DFT results

At the r2SCAN ΔSCF on r2SCAN+rVV10 geometries level, a surface In atom (bonded to 3 O, and to C of the adsorbate; 0.5 Å below the adsorbate-free surface's top heavy atom) beside reacted MgCp2 (split into C5H5Mg (on O and Zn) and C5H5 (on In)) on bare amorphous InGaZnO4 (coverage 0.86 per nm²) (remark: its lab check passed, but had no case like this; one small patch, and a learned potential made the glass; its calibration, in a metal, may not carry over; other products may be lower) shows a core-level In 3d5/2 binding energy (from the vacuum level of the adsorbate-free surface, calibrated to one measured line) of 450.23 eV. According to r2SCAN ΔSCF on r2SCAN+rVV10 geometries, a surface In atom (bonded to 4 O, and to Cl of the adsorbate; 0.8 Å below the adsorbate-free surface's top heavy atom) beside the adsorbed product of the step HfCl4 → HfCl3* + Cl* on bare bixbyite In2O3(111) (coverage 0.56 per nm²) (remark: its lab check passed, but had no case like this; its calibration, in a metal, may not carry over; the product may have lower forms) has a core-level In 3d5/2 binding energy (from the vacuum level of the adsorbate-free surface, calibrated to one measured line) of 449.74 eV. At the HSE06 ΔSCF on r2SCAN+rVV10 geometries level, an In atom (bonded to 3 C, and to O of the surface) of intact adsorbed InEt3 on α-Al$_{2}$O$_{3}$ (0001) (hydroxylated, bridging OH: 15.3 nm⁻²) (0.73 nm⁻² coverage) (remark: its lab check passed, but had no case like this; its calibration, in a metal, may not carry over) shows a core-level In 3d5/2 binding energy (from the vacuum level of the adsorbate-free surface, calibrated to one measured line) of 448.19 eV. At the r2SCAN ΔSCF on r2SCAN+rVV10 geometries level, the bare InP(110) surface (remark: its calibration, in a metal, may not carry over) shows a core-level In 3d5/2 binding energy (interior line, about 4 Å deep, from the vacuum level, calibrated to one measured line) of 449.21 eV. According to PBEsol ΔSCF on r2SCAN+rVV10 geometries, an In atom (in C6H19HfInN3O2; bonded to 2 O and N, and to 2 O of the surface) of the adsorbed product of the step In-O-H* + Hf(NMe2)4 → In-O-Hf(NMe2)3* + HNMe2 (earlier: InMe3 binds at O-H and loses Me as CH4, then H2O replaces the grafted group's Me with OH, releasing CH4 (twice)) on (101) surface of α-cristobalite SiO$_{2}$ with a single-silanol density of 4.9 nm⁻² (0.61 nm⁻² coverage) (remark: its lab check passed, but had no case like this; its calibration, in a metal, may not carry over; the product may have lower forms) has a core-level In 3d5/2 binding energy (from the vacuum level of the adsorbate-free surface, calibrated to one measured line) of 450.75 eV. According to r2SCAN ΔSCF on r2SCAN+rVV10 geometries, an In atom (in CH3In; bonded to C, and to 3 Cu of the surface) of reacted InMe3 (split into CH3In (on Cu) and 2 × CH3 (on Cu)) on adsorbate-free Cu (111) facet (1.14 nm⁻² coverage) (remark: its lab check passed, but had no case like this; its calibration, in a metal, may not carry over; other products may be lower) has a core-level In 3d5/2 binding energy (from the Fermi level, calibrated to one measured line) of 444.07 eV. According to r2SCAN ΔSCF on r2SCAN+rVV10 geometries, an In atom (in CH3In; bonded to C, and to 2 Ge of the surface) of reacted InMe3 (split into CH3In (on Ge) and 2 × CH3 (on Si)) on H-terminated Si$_{0.5}$Ge$_{0.5}$(100)-(2×1) (one H per dimer atom) (0.82 nm⁻² coverage) (remark: its lab check passed, but had no case like this; one random arrangement of the alloy; its calibration, in a metal, may not carry over; other products may be lower) has a core-level In 3d5/2 binding energy (from the vacuum level of the adsorbate-free surface, calibrated to one measured line) of 449.35 eV. At the r2SCAN ΔSCF on r2SCAN+rVV10 geometries level, an In atom (in C2H6In; bonded to 2 C, and to 2 N of the surface) of the adsorbed product of the step N-H* + InMe3 → N-InMe2* + CH4 on β-Si3N4(0001) with 6.0 NH2 and 6.0 NH per nm² (coverage 0.67 per nm²) (remark: its lab check passed, but had no case like this; its calibration, in a metal, may not carry over; the product may have lower forms) shows a core-level In 3d5/2 binding energy (from the vacuum level of the adsorbate-free surface, calibrated to one measured line) of 447.74 eV. At the HSE06 ΔSCF on r2SCAN+rVV10 geometries level, an In atom (bonded to Cl, and to 2 Si of the surface) of intact adsorbed InCl3 on unpassivated silicon (100) in the p(2×2) tilted-dimer structure (0.85 nm⁻² coverage) (remark: its lab check passed, but had no case like this; partly dissociated, with a bond stretched by over 18%; its calibration, in a metal, may not carry over; at best metastable, as a reacted form is lower) shows a core-level In 3d5/2 binding energy (from the vacuum level of the adsorbate-free surface, calibrated to one measured line) of 449.54 eV. According to HSE06 ΔSCF on r2SCAN+rVV10 geometries, bare In0.5Ga0.5As(110) (remark: its lab check passed, but had no case like this; the alloy is an ordered stand-in; its calibration, in a metal, may not carry over) has a core-level In 3d5/2 binding energy (interior line, about 4 Å deep, from the vacuum level, calibrated to one measured line) of 448.97 eV, a core-level Ga 2p3/2 binding energy (interior line, about 4 Å deep, from the vacuum level, calibrated to one measured line) of 1121.81 eV and a core-level As 3d5/2 binding energy (interior line, about 4 Å deep, from the vacuum level, calibrated to one measured line) of 45.52 eV. At the PBEsol ΔSCF on r2SCAN+rVV10 geometries level, a surface In atom (bonded to 3 As; 0.7 Å below the surface's top heavy atom; one of 6 alike) of bare InAs(110) surface (remark: its calibration, in a metal, may not carry over) shows a core-level In 3d5/2 binding energy (from the vacuum level, calibrated to one measured line) of 449.20 eV. According to RPBE ΔSCF on r2SCAN+rVV10 geometries, an In atom (bonded to 3 Cl, and to Ni of the surface) of intact adsorbed InCl3 on bare NiAl(110) surface (1.08 nm⁻² coverage) (remark: its lab check passed, but had no case like this; its calibration, in a metal, may not carry over) has a core-level In 3d5/2 binding energy (from the Fermi level, calibrated to one measured line) of 444.39 eV. At the RPBE ΔSCF on r2SCAN+rVV10 geometries level, an In atom (bonded to 4 Mo of the surface) of reacted InCl3 (split into In (on Mo) and 3 × Cl (on Mo)) on bare Mo(110) (coverage 0.89 per nm²) (remark: its lab check passed, but had no case like this; its calibration, in a metal, may not carry over; other products may be lower) shows a core-level In 3d5/2 binding energy (from the Fermi level, calibrated to one measured line) of 443.31 eV. At the RPBE ΔSCF on r2SCAN+rVV10 geometries level, an In atom (in C2H6In; bonded to 2 C, and to 3 Rh of the surface) of the adsorbed product of the step InMe3 → InMe2* + Me* on adsorbate-free Rh (111) facet (1.01 nm⁻² coverage) (remark: its lab check passed, but had no case like this; its calibration, in a metal, may not carry over; the product may have lower forms) shows a core-level In 3d5/2 binding energy (from the Fermi level, calibrated to one measured line) of 443.36 eV. According to PBEsol ΔSCF on r2SCAN+rVV10 geometries, an In atom (bonded to 3 C) of gaseous triethylindium (InEt3) (isolated gas-phase molecule) (remark: its lab check passed, but lacked some of these elements; its calibration, in a metal, may not carry over) has a core-level In 3d5/2 binding energy (from the vacuum level, calibrated to one measured line) of 450.12 eV. At the RPBE ΔSCF on r2SCAN+rVV10 geometries level, an In atom (bonded to 3 Br) of gaseous indium tribromide (InBr3) (isolated gas-phase molecule) (remark: its lab check passed, but lacked some of these elements; its calibration, in a metal, may not carry over) shows a core-level In 3d5/2 binding energy (from the vacuum level, calibrated to one measured line) of 452.66 eV. At the HSE06 ΔSCF on r2SCAN+rVV10 geometries level, an In atom (bonded to 6 O) of gaseous tris(acetylacetonato)indium (In(acac)3) (isolated molecule) (remark: its lab check passed, but lacked some of these elements; its calibration, in a metal, may not carry over) shows a core-level In 3d5/2 binding energy (from the vacuum level, calibrated to one measured line) of 449.85 eV. According to r2SCAN ΔSCF on r2SCAN+rVV10 geometries, an In atom (bonded to 3 C, and to 3 Ir of the surface) of intact adsorbed InMe3 on p(2×2)-O/Ir(111) (0.25 ML, fcc hollow) (0.98 nm⁻² coverage) (remark: its lab check passed, but had no case like this; its calibration, in a metal, may not carry over; at best metastable, as a reacted form is lower) has a core-level In 3d5/2 binding energy (from the Fermi level, calibrated to one measured line) of 442.53 eV. According to r2SCAN ΔSCF on r2SCAN+rVV10 geometries, an In atom (in C2H6In; bonded to 2 C, and to 2 F of the surface) of reacted InMe3 (split into C2H6In (on F) and CH3 (on Hf)) on fluorinated monoclinic HfO2(-111), with 18.3 F per nm² (coverage 0.76 per nm²) (remark: its lab check passed, but had no case like this; the surface is metastable, as it has a lower form; its calibration, in a metal, may not carry over; other products may be lower) has a core-level In 3d5/2 binding energy (from the vacuum level of the adsorbate-free surface, calibrated to one measured line) of 452.13 eV. At the r2SCAN ΔSCF on r2SCAN+rVV10 geometries level, an In atom (bonded to O and 2 C) of gaseous isopropoxodimethylindium (InMe2(OiPr)) (isolated gas-phase molecule) (remark: its lab check passed, but lacked some of these elements; its calibration, in a metal, may not carry over) shows a core-level In 3d5/2 binding energy (from the vacuum level, calibrated to one measured line) of 450.71 eV.